First-principles data

According to PBEsol, TiMnFePt (space group F-43m, No. 216) ((001) plane strained biaxially by +2.25%, remaining dimensions unchanged) has a magnetic moment per atom of 1.25 μB/atom.

At the r²SCAN level, KNaPuCl₆ (space group Cm, No. 8) ((001) in-plane biaxial strain of +3%) shows a magnetic moment per atom of 0.44 μB/atom.